DFT results

DFT-PBEsol predicts that trigonal Eu₃Mg₂Cu₂P₄ (P3̄m1) has a density of states within about 0.4 eV of the Fermi energy of 1.867 states/eV per atom, a spin polarization near the Fermi level of 96.05 %, a G_VRH of 51.47 GPa, a VRH Young's modulus of 125.1 GPa, an elastic modulus C11 of 153.0 GPa and an elastic modulus C12 of 44.17 GPa.
DFT (LDA) gives Ba4Mn4Sn3Ge (I4mm) (remark: not the ground state) a density of states within about 0.4 eV of the Fermi energy of 1.024 states/eV per atom, a spin polarization near the Fermi level of -25.42 % and a highest spin moment of any atom of 3.309 μB.
WC predicts that Al2Pt (I4/mcm) (on the lattice of Al2Cu) has a density of states within about 0.4 eV of the Fermi energy of 0.312 states/eV per atom.
r2SCAN+SOC gives Ir6Cd3Al2Ga (Cmmm) a density of states within about 0.4 eV of the Fermi energy of 0.429 states/eV per atom and an enthalpy of mixing ΔH_mix from the P4/mmm end members Ir₂CdAl and Ir₂CdGa of 1.045 meV/atom.
DFT (LDA) gives rhombohedral Y₂Rh₃Ge (R3̄m) a density of states within about 0.4 eV of the Fermi energy of 0.532 states/eV per atom.
r2SCAN+SOC predicts that trigonal Y₃HfAl₈ (P3m1) has a density of states within about 0.4 eV of the Fermi energy of 0.460 states/eV per atom.
DFT-PBEsol gives Sc3Co6AlIn2 (C2/m) a density of states within about 0.4 eV of the Fermi energy of 0.487 states/eV per atom, a G_VRH of 74.01 GPa, a VRH Young's modulus of 190.6 GPa, a Poisson's ratio ν_H in the Hill approximation of 0.288, a longitudinal wave velocity of the polycrystalline aggregate of 5.773 km/s and a v_t (polycrystal) of 3.150 km/s.
MS-PBEl predicts that monoclinic titanium monosilicide (TiSi) (P2₁/m) has a density of states within about 0.4 eV of the Fermi energy of 0.442 states/eV per atom.
DFT-PBEsol gives hexagonal Zr₅VC₂N₄ (P6̄m2) a density of states within about 0.4 eV of the Fermi energy of 0.297 states/eV per atom, a G_VRH of 138.4 GPa, a VRH Young's modulus of 351.3 GPa, an elastic modulus C11 of 466.1 GPa, an elastic modulus C12 of 150.8 GPa and an elastic modulus C13 of 124.8 GPa.
DFT-HSE06 predicts that orthorhombic MnFeSi₈ (Cmmm) has a density of states within about 0.4 eV of the Fermi energy of 0.196 states/eV per atom, a spin polarization near the Fermi level of -1.12 % and a highest spin moment of any atom of 2.105 μB.
DFT-HSE06 gives monoclinic MoAu₅ (P2/m) a density of states within about 0.4 eV of the Fermi energy of 0.331 states/eV per atom, a spin polarization near the Fermi level of -7.27 % and a highest spin moment of any atom of 2.980 μB.
DFT-HSE06 predicts that tetragonal titanium(II) selenide (TiSe) (P4/mmm) has a density of states within about 0.4 eV of the Fermi energy of 0.256 states/eV per atom.